Computed values

With HSE06, we obtain for GaCe3O in #221 a density of states within about 0.4 eV of the Fermi level of 0.526 states/eV per atom, a spin polarisation near the Fermi level of 10.92 % and a largest spin moment on one atom of 0.954 μB.